MnPd₂In [Fm-3m, No. 225], +3% biaxial strain in the (001) plane, other dimensions held / PBEsol+DMFT / max. long-lived d moment (PM state) 4.043 μB / largest instantaneous d-shell moment m_inst 4.117 μB
ZnHfO₃ [R-3, No. 148], on the lattice of ZnTiO3 / HSE06+BSE / binding energy of the lowest zero-momentum exciton 0.530 eV / index of refraction at 589 nm (excitons included) 2.212